First-principles data

* BiScTe₃ (No. 160): derived from perturbation theory for the dielectric response (r2SCAN) refractive index for light polarised along the slowest principal axis 4.02, ⟨Z*⟩(Bi) 4.44 e
* chalcopyrite LiInSe2 (I-42d): derived from perturbation theory for the dielectric response (r2SCAN) refractive index for light polarised along the slowest principal axis 2.36, ⟨Z*⟩(In) 2.74 e